| formula | system | method | remark | √(C$_{33}$^D/ρ) [km/s] |
|---|---|---|---|---|
| wurtzite-type AlN with lanthanum substituted on 8.33% of the cation sites | (0001) film, -3% biaxial strain, one Al$_{44}$La$_{4}$N$_{48}$ SQS | DFT (PBEsol) | not checked against measurements | 9.91 |
| wurtzite AlN with Gd on 33.3% of the cation sites | (0001) film at +1% biaxial strain, one quasi-random Al32Gd16N48 cell | r2SCAN+rVV10 | not checked against measurements | 6.90 |
| wurtzite Al0.75Sc0.25N with Ga on 8.33% of the cation sites | (0001) film at +3% biaxial strain, one quasi-random Al32Sc12Ga4N48 cell | r2SCAN+rVV10 | not checked against measurements | 8.59 |
| vacancy-compensated Mg-doped wurtzite Al$_{0.75}$Sc$_{0.25}$N (Mg on 12.5% of cation sites, vacancies on 4.17% of N sites) | fully relaxed, single Al$_{30}$Sc$_{12}$Mg$_{6}$N$_{46}$ SQS | DFT (PBEsol) | - | 8.24 |
| wurtzite AlN with Sc on 41.7% of the cation sites, with the dopants filling whole columns along c | stress-free, Al28Sc20N48 cell | DFT (r2SCAN) | - | 8.57 |
| wurtzite-type Ga$_{0.75}$Sc$_{0.25}$N with indium substituted on 8.33% of the cation sites | fully relaxed, single Ga$_{32}$Sc$_{12}$In$_{4}$N$_{48}$ SQS | hybrid DFT (HSE06) | not checked against measurements | 7.20 |
| wurtzite-type Zn$_{0.67}$Mg$_{0.33}$O with strontium substituted on 4.17% of the cation sites | fully relaxed, single Zn$_{30}$Mg$_{16}$Sr$_{2}$O$_{48}$ SQS | DFT (PBEsol) | not checked against measurements | 6.48 |
| wurtzite-type Al$_{0.67}$Sc$_{0.33}$N with gallium substituted on 25% of the cation sites | fully relaxed, single Al$_{20}$Sc$_{16}$Ga$_{12}$N$_{48}$ SQS | DFT (PBEsol) | - | 7.76 |
| wurtzite-type AlN with gadolinium substituted on 16.7% of the cation sites | fully relaxed, single Al$_{40}$Gd$_{8}$N$_{48}$ SQS | DFT (LDA) | - | 8.32 |
| wurtzite Ga0.75Sc0.25N with O on 6.25% of the anion sites and compensating vacancies on 2.08% of the cation sites | stress-free, one quasi-random Ga35Sc12N45O3 cell | r2SCAN+rVV10 | not checked against measurements | 7.18 |
| wurtzite Al0.67Sc0.33N with B on 16.7% of the cation sites | (0001) film at -3% biaxial strain, one quasi-random Al24Sc16B8N48 cell | DFT (LDA) | not checked against measurements | 8.82 |
| wurtzite-type AlN with iron substituted on 4.17% of the cation sites | fully relaxed, single Al$_{46}$Fe$_{2}$N$_{48}$ SQS | r2SCAN+rVV10 | - | 10.96 |
| AlN (wurtzite), Mg content 16.7% and Ta content 8.33% of cation sites | (0001) film, +1% biaxial strain, one Al$_{36}$Mg$_{8}$Ta$_{4}$N$_{48}$ SQS | DFT (PBEsol) | not checked against measurements | 8.37 |
| wurtzite-phase AlN in which 12.5% of the cations are replaced by magnesium and 12.5% by zirconium, with the substituents filling neighboring basal cation layers one by one | variable-cell relaxation to zero stress, Al$_{36}$Mg$_{6}$Zr$_{6}$N$_{48}$ supercell | DFT (PBEsol) | - | 9.33 |
| wurtzite GaN with Gd on 33.3% of the cation sites | (0001) film at -3% biaxial strain, one quasi-random Ga32Gd16N48 cell | r2SCAN+rVV10 | not checked against measurements | 6.19 |
| wurtzite AlN with In on 16.7% of the cation sites | (0001) film at -2% biaxial strain, one quasi-random Al40In8N48 cell | DFT (PBEsol) | not checked against measurements | 9.70 |
| Al$_{0.75}$Sc$_{0.25}$N (wurtzite), Zn content 4.17% and Zr content 4.17% of cation sites | fully relaxed, single Al$_{32}$Sc$_{12}$Zr$_{2}$Zn$_{2}$N$_{48}$ SQS | hybrid DFT (HSE06) | - | 8.79 |
| wurtzite GaN with Be on 4.17% of the cation sites and O on 4.17% of the anion sites | stress-free, one quasi-random Ga46Be2N46O2 cell | DFT (r2SCAN) | not checked against measurements | 8.17 |
| vacancy-compensated Zn-doped wurtzite GaN (Zn on 12.5% of cation sites, vacancies on 4.17% of N sites) | fully relaxed, single Ga$_{42}$Zn$_{6}$N$_{46}$ SQS | hybrid DFT (HSE06) | not checked against measurements | 7.72 |
| Y-doped wurtzite AlN with Y on 16.7% of cation sites, filling adjacent (0001) planes one after another | variable-cell relaxation to zero stress, Al$_{40}$Y$_{8}$N$_{48}$ supercell | DFT (LDA) | - | 9.26 |
| AlN (wurtzite), Ca content 8.33% and Zr content 8.33% of cation sites | fully relaxed, single Al$_{40}$Ca$_{4}$Zr$_{4}$N$_{48}$ SQS | hybrid DFT (HSE06) | - | 9.49 |
| wurtzite ZnO with Mg on 50% of the cation sites, with the dopants filling adjacent basal planes in turn | stress-free, Zn24Mg24O48 cell | DFT (PBEsol) | not checked against measurements | 6.91 |
| wurtzite AlN with Sc on 25% of the cation sites | (0001) film at +2% biaxial strain, one quasi-random Al36Sc12N48 cell | r2SCAN+rVV10 | not checked against measurements | 9.02 |
| wurtzite-type AlN with boron substituted on 8.33% of the cation sites | (0001) film, 0% biaxial strain, one Al$_{44}$B$_{4}$N$_{48}$ SQS | r2SCAN+rVV10 | not checked against measurements | 11.25 |